Computed values

* GaAlNP (Pmc2<sub>1</sub>, #26): mBJ directionally averaged hole effective mass (harmonic mean) 0.550 m_0
* Ga<sub>2</sub>Al<sub>3</sub>P<sub>2</sub>As<sub>3</sub> (R3m, #160): HLE17 directionally averaged hole effective mass (harmonic mean) 0.266 m_0
* BaSrLu<sub>2</sub>Se<sub>6</sub> (Cm, #8): optB88-vdW directionally averaged hole effective mass (harmonic mean) 0.729 m_0
* Cs<sub>2</sub>SeI<sub>4</sub> (I4/mmm, #139): DFT (r2SCAN) (remark: doubtful) directionally averaged hole effective mass (harmonic mean) 6.007 m_0
* Ba3ZrSn2O9 (P-3m1): vdW-DF3-opt1 directionally averaged hole effective mass (harmonic mean) 1.119 m_0
* HgZn3S2Se2 (Pm): AM05 directionally averaged hole effective mass (harmonic mean) 0.231 m_0
* RbSiH<sub>3</sub> (silyl rubidium) (P2<sub>1</sub>/m, #11): DFT (r2SCAN) directionally averaged hole effective mass (harmonic mean) 1.079 m_0, Hill shear modulus 7.50 GPa, isotropic Young's modulus in the Voigt–Reuss–Hill (VRH) scheme 18.62 GPa, isotropic Poisson ratio (VRH) 0.242, aggregate compressional wave velocity V<sub>P</sub> 3.221 km/s
* Gd3CuAg2O6 (C2/m): DFT (r2SCAN) directionally averaged hole effective mass (harmonic mean) 2.091 m_0, Hill shear modulus 29.03 GPa, isotropic Young's modulus in the Voigt–Reuss–Hill (VRH) scheme 80.33 GPa, frequency of the highest optical mode at Γ in the computed cell 621.0 cm⁻¹, largest single-site spin moment (m<sub>max</sub>) 6.909 Bohr magnetons, formation energy referenced to the R-3m phases of GdCuO<sub>2</sub> and GdAgO<sub>2</sub> 12.61 meV per atom
* CuZnHgBS<sub>4</sub> (I-4, #82): HSEsol directionally averaged hole effective mass (harmonic mean) 1.412 m_0, Hill shear modulus 41.13 GPa, isotropic Young's modulus in the Voigt–Reuss–Hill (VRH) scheme 107.7 GPa, C<sub>11</sub> 137.1 GPa, C<sub>12</sub> 80.02 GPa, C<sub>13</sub> 75.20 GPa
* Ba<sub>6</sub>SnS<sub>8</sub> (Fm-3m, #225): DFT (r2SCAN) directionally averaged hole effective mass (harmonic mean) 0.863 m_0
* SrLaPSe (R3m, #160): DFT-LDA directionally averaged hole effective mass (harmonic mean) 0.593 m_0
* Na2LaBiSe2S2 (P2/m): DFT (PBEsol) directionally averaged hole effective mass (harmonic mean) 0.487 m_0, Hill shear modulus 22.68 GPa, isotropic Young's modulus in the Voigt–Reuss–Hill (VRH) scheme 56.96 GPa, frequency of the highest optical mode at Γ in the computed cell 227.3 cm⁻¹, formation energy referenced to the P2/m phases of Na<sub>2</sub>LaBiS<sub>4</sub> and Na<sub>2</sub>LaBiSe<sub>4</sub> 20.63 meV per atom, isotropic Poisson ratio (VRH) 0.256
* SrCaMgAsBi (Cmc2<sub>1</sub>, #36): GLLB-SC directionally averaged hole effective mass (harmonic mean) 0.354 m_0
* Ca<sub>3</sub>SnSe<sub>4</sub> (Cmmm, #65): LDA (VWN) directionally averaged hole effective mass (harmonic mean) 0.709 m_0
* Ga<sub>2</sub>Se<sub>2</sub>S (Cm, #8): r2SCAN+D4 (remark: doubtful) directionally averaged hole effective mass (harmonic mean) 0.834 m_0
* Cd<sub>2</sub>Si<sub>2</sub>P<sub>3</sub>As (C2, #5): mTASK directionally averaged hole effective mass (harmonic mean) 0.310 m_0
* BaCaPd<sub>2</sub>O<sub>6</sub> (Amm2, #38): r2SCAN+D3(BJ) (remark: doubtful) directionally averaged hole effective mass (harmonic mean) 2.903 m_0
* In<sub>3</sub>Ga<sub>2</sub>N<sub>5</sub> (I-4m2, #119): DFT (r2SCAN) directionally averaged hole effective mass (harmonic mean) 0.145 m_0
* Zn<sub>2</sub>SnSiO<sub>6</sub> (R3, #146): DFT (PBEsol) directionally averaged hole effective mass (harmonic mean) 2.333 m_0, Hill shear modulus 101.9 GPa, isotropic Young's modulus in the Voigt–Reuss–Hill (VRH) scheme 264.3 GPa, C<sub>11</sub> 397.6 GPa, C<sub>12</sub> 170.1 GPa
* RbCl3 (R-3m): DFT (PBEsol) (remark: doubtful) directionally averaged hole effective mass (harmonic mean) 2.178 m_0
* Ba<sub>2</sub>CuO<sub>2</sub>F (R-3m, #166): DFT-LDA (remark: doubtful) directionally averaged hole effective mass (harmonic mean) 5.198 m_0
* Sn2AuI7 (P-1): DFT-LDA directionally averaged hole effective mass (harmonic mean) 0.673 m_0
* Au<sub>2</sub>HgGeTeSSe<sub>2</sub> (P1, #1): DFT (PBEsol) directionally averaged hole effective mass (harmonic mean) 0.266 m_0
* ScGeIO6 (P312): DFT (PBEsol) directionally averaged hole effective mass (harmonic mean) 0.548 m_0